Simulation summary

[GGA-PBEsol] gallium niobate [P2/c] (remark: doubtful): directional harmonic mean hole mass ⟨1/mh*⟩⁻¹ = 2.085 m_0
[PET-MAD-S 1.6 (machine-learned potential)] BiPtTlO₆ [P312], ε_biax = -0.8% in the (10-10) plane: atomic volume = 13.1 A^3/atom
[GGA-PBEsol] Zn₆Cu₂Mg [C2/m], at the lattice parameters of MgAu₂Zn₆: calculated bandgap = 0.00 eV
[r²SCAN] Ga₂Co₄Y₂La [C2/m], +2.25% uniaxial strain parallel to [001]: unit-cell edge length a = 10.19 Å, length of lattice vector b = 4.163 Å, lattice parameter c = 8.185 Å, calculated density = 6.764 g cm⁻³, mean nearest-neighbour distance = 2.559 Å, minimum first-shell distance around La = 2.681 Å